DFT results

compound, symmetry, method, energy of formation [eV/atom]
tetragonal Nb3Ru4Cu, "I4/mmm, #139", HSE, -0.41
InGa3P2Sb2, C2, PET-OMat-S (machine-learned potential), -0.21